First-principles data

melt-quenched amorphous HfO₂-SiO₂-Al₂O₃ (39.1 mol% SiO₂ and 14.9 mol% Al₂O₃, balance HfO₂)
functional: r2SCAN+rVV10
remark: a learned potential made the glass
density: 5.43 g/cm³